DFT results

orthorhombic Pd3Na2Se4 (space group No. 69)
functional: r²SCAN
lowest zone-centre optic mode frequency (negative when imaginary): -34.16 cm^-1

NiAs-type TiAs (space group P63/mmc), at 6 GPa
functional: r²SCAN
length of lattice vector a: 3.606 Å
c-axis length: 5.988 Å
density: 6.047 g/cm3
average nearest-neighbour interatomic distance: 2.564 Å
minimum first-shell coordination distance d_min of As: 2.564 Å
longest As bond length in the first coordination shell: 2.564 Å
lab value: TiAs (β, NiAs type, P63/mmc) at ambient pressure: a = 3.64, c = 6.15 Å

tetragonal SnC (space group No. 136), +0.5% uniaxial strain along [001]
functional: r²SCAN
remark: without LO-TO splitting
highest optical phonon frequency at Γ: 691 cm^-1

tetragonal Mg4ZnSe2Te3 (space group No. 119)
functional: HSE06
computed E_g (direct): 2.503 eV

Pt3Cu (space group I4/mmm)
functional: rSCAN
V/N: 14.5 Å³ per atom

tetragonal Al6AgLa (space group No. 123), on the lattice of SrAgAl6
functional: r²SCAN-L
electronic DOS in a window of about ±0.2 eV centered on the Fermi energy: 0.297 states/eV per atom

Hg4Zn3Se2Te5 (space group R3m), +2.4% biaxial strain in the (11-20) plane
functional: GAM
strain energy: 5.799 meV per atom
average in-plane stress (σ_xx + σ_yy)/2 (tensile > 0): 1.192 GPa

tetragonal CdMgGe2P4 (space group No. 82)
functional: PBEsol
computed band gap: 1.32 eV

WPd3 (space group I4/mmm)
functional: PET-OMAD-S (machine-learned potential)
V/N: 14.5 Å³ per atom

monoclinic SnSr2F8 (space group No. 12)
functional: HSE06
lowest zone-centre optic mode frequency (negative when imaginary): 91.34 cm^-1

CdTlAs3O6 (space group R3)
functional: B3PW91
computed E_g (direct): 4.418 eV

BaMg2Bi2O8 (space group R-3)
functional: PBEsol
lowest zone-centre optic mode frequency (negative when imaginary): -39.80 cm^-1

orthorhombic AlLuSi (space group No. 63)
functional: PBEsol
V/N: 18.0 Å³ per atom

N2SeS2O2 (space group C2/c), at 1 GPa
functional: r²SCAN+D3(BJ)
length of lattice vector a: 16.03 Å
lattice constant b: 4.365 Å
c-axis length: 6.713 Å
density: 2.905 g/cm3
average nearest-neighbour interatomic distance: 1.536 Å
minimum first-shell coordination distance d_min of Se: 1.812 Å

orthorhombic NiMnHf2 (space group No. 71)
functional: LDA
computed band gap: 0.00 eV

cubic AlPtMoW (space group No. 216), on the lattice of WMoNiAl
functional: PBEsol
lowest zone-centre optic mode frequency (negative when imaginary): 158.7 cm^-1